DFT results

formula; space group; case; functional; remark; result
Li2ZnF4; Fd-3m; -; r²SCAN+U; -; ρ 3.65 g/cc
W4Al; I4/m; (120)-oriented surface; DFT (r2SCAN); -; E_surf 3.44 J m⁻²
Mn22GaB6; Fm-3m; (100)-oriented surface; DFT (r2SCAN); -; E_surf 2.32 J m⁻²
Mg2WSe5; P2; -; r²SCAN+rVV10; -; formation energy -0.91 eV/atom
AuHfTiO5; P-1; -; r²SCAN+U; -; "ρ 8.49 g/cc; ΔE vs. competing phases 94 meV/atom"
Fe3N3H2; Cm; -; DFT (r2SCAN); -; formation energy -0.06 eV/atom
CdInSbTe; R3m; start: HSE06; G₀W₀@HSE06 with spin-orbit coupling; -; energy margin of the topological classification (G0W0) 0.42 eV
VMo; Fd-3m; (211) surface; DFT (r2SCAN); -; work function 3.99 eV
Mg3HfO5; Pmn21; -; DFT (r2SCAN); -; "ρ 5.81 g/cc; ΔE vs. competing phases 57 meV/atom; atomization energy per atom 6.05 eV/atom"
Ag2RuF6; P42/mnm; -; DFT (r2SCAN); -; formation energy -1.67 eV/atom
Co3Ni4Pt; P4/mmm; -; DFT (LDA); -; net magnetic moment μ 0.99 μB per atom
ZnSnSe2; P3m1; -; r²SCAN+rVV10; -; "ρ 5.71 g/cc; ΔE vs. competing phases 36 meV/atom; atomization energy per atom 3.26 eV/atom; electronic DOS g(EF) 0.04 per eV per atom"
half-Heusler LiMgBi; F-43m; -; DFT (r2SCAN); -; net magnetic moment μ 0.00 μB per atom
ScVGe; P4/nmm; -; DFT (r2SCAN); the magnetic order is undecided; magnitude of the spin polarization at the Fermi level 36 %
NbTeF2; P21/m; -; r²SCAN+rVV10; -; "ρ 6.10 g/cc; electronic DOS g(EF) 0.22 per eV per atom"
ZrNbO4; C2/c; -; DFT (r2SCAN); -; calculated VBM–CBM gap 0.25 eV